Calculations on substitutional N on an O site near the amorphous Al$_2$O$_3$/amorphous InGaZn$_4$O$_7$ interface (d$_{int}$ = 2.2 Å (in a-InGaZn$_4$O$_7$, from interface #1)) with r²SCAN (remark: one site in one model; shallow levels aren't counted; includes a wider rearrangement of the stack; a more oxidized form may be more stable) yield a stable charge with the Fermi level at the VBM of amorphous InGaZn4O7 of 5 e and a stable charge with the Fermi level at the CBM of amorphous InGaZn4O7 of -1 e.